At the transition-state theory on rev-vdW-DF2//r2SCAN+rVV10 level, MoO2Cl2 adsorbed on a full inhibitor layer of butylphosphonic acid (bound by BuPO3H2 + OH* → PC4H10O3* + H2O; 3.4 per nm²), less one molecule per cell, on amorphous SiO<sub>2</sub> with 4.1 OH/nm² (1.45 nm² supercell) (remark: not checked against measurements; one patch of a glass that a learned potential made; the slab has a lower form; with estimated vibrations) shows a molecular desorption activation energy from the local Arrhenius slope at 400 °C of 0.94 eV, a decadic logarithm of the molecular desorption rate constant in s⁻¹ at 250 °C of 8.2, a decadic logarithm of the molecular desorption rate constant in s⁻¹ at 400 °C of 10.2 and a decadic logarithm of the molecular desorption rate constant in s⁻¹ at 550 °C of 11.5.